1. manganese cobalt aluminum silicide (MnCoAlSi) (space group No. 216), As substituting for Si, 1/8 substitution: DFT (PBEsol) energy of substitution 1.1 eV
2. platinum palladium sulfide (PtPdS<sub>4</sub>) (space group No. 10): PBE+D3(BJ) a-axis length 4.541 Å, length of lattice vector b 3.579 Å, length of lattice vector c 6.212 Å, ρ<sub>calc</sub> 7.067 g cm⁻³, average nearest-neighbor distance ⟨d<sub>NN</sub>⟩ 2.391 Å, conventional unit cell angle β 90.14 deg
3. BiSb<sub>3</sub>Se<sub>3</sub>Te<sub>3</sub> (space group No. 8), ultrathin sheet, 2L: HSE06@PBE calculated band gap E<sub>g</sub> 0.6 eV
4. In<sub>2</sub>TeSe (space group No. 160), ultrathin sheet, 3L: HSE06@PBE calculated band gap E<sub>g</sub> 1.0 eV
5. Al2S3 (space group R-3c): PET-OMat-S (machine-learned potential) volume per atom 18 Å3/atom
6. HfTa2C3 (space group P-3m1): SevenNet-0 (machine-learned potential) lowest optical phonon frequency at Γ (imaginary shown as negative) 88.00 cm^-1
7. chalcopyrite AgInSe<sub>2</sub>: DFT (PBE) G<sub>H</sub> 14.02 GPa, E<sub>Hill</sub> 38.08 GPa, elastic stiffness coefficient c<sub>11</sub> 55.97 GPa, elastic stiffness coefficient c<sub>12</sub> 39.12 GPa, elastic stiffness coefficient c<sub>13</sub> 39.26 GPa, elastic stiffness coefficient c<sub>33</sub> 54.99 GPa
8. Si<sub>5</sub>CGe<sub>4</sub> (100) surface (space group No. 44), 3.7 Å slab: DFT (PBEsol) ionization potential (IP) 5.1 eV
9. willemite-II Si<sub>3</sub>N<sub>4</sub> (space group No. 220), neutral vacant Si site, 28-atom supercell: DFT (PBEsol) (remark: doubtful) maximum local spin moment 0.435 μ_B
10. CsCl-type TlI (space group Pm-3m), (110) surface, 14.9 Å film: r2SCAN meta-GGA specific surface energy 0.1 J/m^2
11. BSbO4 (space group I-4), neutral Sb vacancy, 24-atom cell: DFT-LDA calculated widest DOS gap near the Fermi level E<sub>F</sub> 1.562 eV, calculated gap between the highest occupied and lowest unoccupied levels 0.000 eV
12. Sn3Ge4Si5 (space group P3m1), neutral Si vacancy (site 2 of 5), 36-atom cell, from the pure elements: PET-OMat-S (machine-learned potential) formation energy 1.0 eV